At the PBEsol+DMFT level, MoPt₂ (#12) shows a largest persistent d-electron local moment in the paramagnet of 0.129 Bohr magnetons, a largest instantaneous d-electron local moment of 1.787 Bohr magnetons and an effective mass enhancement of 1.081.

According to PBEsol+DMFT, Ir substituting for Co (8-fold site) in Fe2Co3 (I4/mmm) (1 in 15) has a largest persistent d-electron local moment in the paramagnet of 2.289 Bohr magnetons and a largest instantaneous d-electron local moment of 2.612 Bohr magnetons.

At the PBEsol+DMFT level, a (110)-oriented surface of Ga₃Mn₂ (#83) (8.5 Å thick film) shows a largest persistent d-electron local moment in the paramagnet of 3.758 Bohr magnetons and a largest instantaneous d-electron local moment of 3.850 Bohr magnetons.

According to PBEsol+DMFT, the point defect Hf_Co in B20 cobalt monosilicide (#198) (doped with 25% hafnium) has a largest persistent d-electron local moment in the paramagnet of 0.154 Bohr magnetons and a largest instantaneous d-electron local moment of 1.381 Bohr magnetons.